Formula, Space group, Method, Formation energy per atom [eV per atom]
SnNa₄O₃, Cc, DFT (r2SCAN), -1.5